Calculated properties

* Co<sub>7</sub>Mn (Im-3m, no. 229): r2SCAN meta-GGA volume 11.3 Å³/atom
* Pt<sub>3</sub>Sn<sub>2</sub>(100) slab (Pnma, no. 62): r2SCAN meta-GGA work function 4.55 eV
* SnTe<sub>5</sub> (P2/m, no. 10): r2SCAN meta-GGA density 6.33 g/cm³, energy above competing phases 54 meV/atom, cohesive energy 2.47 eV/atom, states at Fermi level 0.39 per eV per atom
* nickel monotelluride (NiTe) (R-3m, no. 166), (0001) slab: the study of adsorption in BEEF-vdW (on RPBE's structures) spread of the adsorption energy of O over BEEF-vdW's ensemble 0.11 eV, spread of the adsorption energy of OOH over BEEF-vdW's ensemble 0.35 eV, spread of the adsorption energy of O less that of OOH over BEEF-vdW's ensemble 0.28 eV
* C<sub>6</sub>NbTi<sub>5</sub> (C2/m, no. 12): r2SCAN meta-GGA shear modulus 204 GPa, Young's modulus 490 GPa
* FeP<sub>27</sub>Zr<sub>26</sub> (Fm-3m, no. 225): DFT (PBEsol) density 5.64 g/cm³, energy above competing phases 83 meV/atom, states at Fermi level 0.47 per eV per atom
* lonsdaleite elemental silicon: r2SCAN meta-GGA density 2.32 g/cm³, energy above competing phases 13 meV/atom, cohesive energy 4.66 eV/atom; vs experiment: Si (Fd-3m): cohesive energy 446 kJ/mol (enthalpy of atomisation at 298 K); Si (phase not stated): density 2.33 g/cm³ (77 K)
* Dy2ScNbO7 (Imma): HSE06 hybrid DFT (remark: 4f levels left out) calculated band gap 3.96 eV